Calculated properties

compound	symmetry	method	remark	volume [Å³ per atom]
TiAg2Ga	P4/mmm	HSE06 hybrid DFT	-	17.2
Ta7NbN6	C2/m	r2SCAN meta-GGA	-	11.8
Hf2ZrTaS8	C2/m	r2SCAN+D3(BJ)	-	21.6
K2TlPO4	Imm2	r2SCAN+D4	-	17.0
Np4SO3	Pm-3m	r2SCAN meta-GGA	doubtful	17.1
ZrS3 (zirconium trisulfide)	P2_1/m	r2SCAN+D3(BJ)-ATM	-	21.0
Li3AgHg2Si2Se8	P1	PET-MAD-S 1.6 (machine-learned potential)	-	24.7
Be2Si2PSbAs2	P1	r2SCAN meta-GGA	-	19.7
Nb2Zr2B3	C2/m	HSE06 hybrid DFT	-	14.8
Cs2CdTiO4	I-4	DFT-LDA	-	19.2
V4W3Cr	P4/mmm	r2SCAN+rVV10	-	13.8
Mg4Zn3NiO8	P3m1	SevenNet-0 (machine-learned potential)	-	12.2
Cr3Sn	Pm-3n	HSE06 hybrid DFT	-	13.2
SnGe2C3Si2	P1	r2SCAN meta-GGA	-	14.3
Ag4TeSe2S3	C2/m	PET-OMat-S (machine-learned potential)	-	20.7
InAu3Sn3	R-3	r2SCAN meta-GGA	-	25.0